Computed values

| Compound | System | Method | Remark | Result |
|---|---|---|---|---|
| substitutional nitrogen impurity (N_O) in amorphous In-Ga-Zn-O of composition In:Ga:Zn = 3:2:1 | at an O site originally bonded to Ga at 1.91 Å, In at 2.17 Å, In at 2.21 Å, Zn at 2.24 Å | DFT-HSE06 | a learned potential made the glass; not checked against measurements, and a related check on crystals missed; the RPA puts such levels lower in energy; one site in one model | transition level below conduction band (+1/-1) 0.96 eV |
| interstitial oxygen in amorphous InGaZnO4 quenched at 3 K/ps | at a site where it rests at charge 0 as a peroxide ion, with O bonded to Ga at 2.02 Å, In at 2.22 Å, and O bonded to In at 2.16 Å, In at 2.24 Å | DFT-r2SCAN | a learned potential made the glass; not checked against measurements, and a related check on crystals missed; the RPA puts such levels lower in energy; one site in one model | transition level below conduction band (0/-2) 0.88 eV |
| substitutional chlorine impurity (Cl_O) in amorphous In-Ga-Zn-O of composition In:Ga:Zn = 2:3:1 | at an O site originally bonded to Ga at 1.87 Å, Ga at 2.04 Å, In at 2.26 Å, In at 2.41 Å | DFT-HSE06 | a learned potential made the glass; not checked against measurements; one site in one model; may include the glass's own relaxation | transition level below conduction band (+1/-1) -0.80 eV |
| interstitial H in amorphous In-Ga-Zn oxide (In:Ga:Zn = 3:1:1) | 168-atom sample no. 1 | DFT-HSE06 | a learned potential made the glass; not checked against measurements; the RPA puts such levels lower in energy | transition level below conduction band (+1/-1, between each charge's most stable site, counting only the hydride at -1) -1.12 eV; transition level below conduction band (+1/-1, between each charge's most stable site) -0.66 eV |